Simulation summary

| Crystal | Symmetry | Case | Functional | Remark | Result | expt. |
|---|---|---|---|---|---|---|
| CdI2 | R3m | sheet, 3 layers | PBE+D3(BJ) | - | electron affinity χ 3.95 eV | - |
| WMoGeSi$_3$ | Amm2, no. 38 | (010) surface plane, 6.8 Å thick layer | SCAN | - | calculated band gap E$_g$ 0.00 eV | - |
| SnSi$_4$C$_5$ | P3m1, no. 156 | neutral C vacancy defect (site 3 of 5), 30 atoms per supercell | PBE | doubtful | cell spin magnetic moment 0.320 Bohr magnetons; maximum spin magnetic moment on a single atom 0.039 Bohr magnetons | - |
| B2 LaHg | - | (110) surface plane, 16.6 Å thick layer | PBE | - | density of states within about 0.2 eV of the Fermi energy 1.331 states/eV per atom | - |
| InScN$_2$ | Pmmn, no. 59 | - | LDA | - | bulk modulus B 208 GPa | - |
| VPtNi | C2/c | - | PBEsol | - | lattice parameter a 4.509 Å; unit cell dimension b 7.880 Å; c-axis length 4.556 Å; ρ 13.33 g/cc; average distance from each atom to its closest neighbor 2.581 Å; β angle of the conventional unit cell 110.3 deg | - |
| nickel metaphosphate (NiP$_2$O$_6$) | C2/c, no. 15 | - | r2SCAN | - | maximum spin magnetic moment on a single atom 1.756 Bohr magnetons | - |
| SrAu$_2$As$_2$ | P4/nmm, no. 129 | (100) surface plane, 4.5 Å thick layer | PBEsol | - | E$_{surf}$ 0.59 J m⁻² | - |
| SnSi$_2$ | Imm2, no. 44 | (010) surface plane, film thickness: 18.4 Å, termination: H | BLYP | - | ionization potential (IP) 4.31 eV | - |
| GeC$_3$Si$_4$O$_{16}$ | C2, no. 5 | - | PBE | doubtful | hole effective mass m$_h$* harmonically averaged over directions 5.977 m_0 | - |
| In$_2$GaAl$_3$N$_6$ | P3m1, no. 156 | neutral Ga on the In site (site 1 of 2), 36-atom cell, chemical potentials of the pure elements | PBEsol+D3(BJ) | doubtful: it includes the strain energy of another functional's geometry | energy of formation -1.19 eV | - |
| WMoO$_6$ | Pm, no. 6 | ultrathin sheet, 2-layer slab | optB88-vdW | doubtful | electron affinity χ 8.27 eV | - |
| Al$_2$AsSb | P1, no. 1 | neutral Al vacancy defect (site 5 of 6), 24-atom cell, chemical potentials of the pure elements | PBE | - | energy of formation 2.62 eV | - |
| Ba$_2$Mg$_4$Pb$_3$Sb | P$\bar{4}$m2, no. 115 | - | r²SCAN+rVV10 | doubtful: it includes the strain energy of another functional's geometry | mixing energy relative to BaMg$_2$Pb$_2$ and BaMg$_2$Sb$_2$ in the P4/nmm structure 5.869 meV per atom | - |
| aluminum (Al) | - | (001) surface plane, 4.0 Å thick layer | SevenNet-l3i5 (machine-learned potential) | - | E$_{surf}$ 0.91 J m⁻² | Al (fcc, Fm-3m): mean surface energy = 1.169 J/m² (polycrystal, ultrasonic measurement) |
| PtInGa | F$\bar{4}$3m, no. 216 | substitutional Pb impurity at the Ga site, 1-in-8 replacement | PBE | - | density of states within about 0.4 eV of the Fermi energy 0.443 states/eV per atom | - |